First-principles data

We ran r2SCAN meta-GGA on an extra W atom in amorphous Hf41Si11N48 (relaxed from the largest voids, mean over sites) (remark: not checked against measurements; a learned potential made the glass) and found that its solution energy (against bulk W) is 2.00 eV.
We ran PBEsol on r²SCAN geometries on Cu_N in TiTaN2 [I4_1/amd, tetragonal] (ordered alloy) (remark: not checked against measurements) and found that its solution energy (against bulk Cu and N2) is 5.73 eV.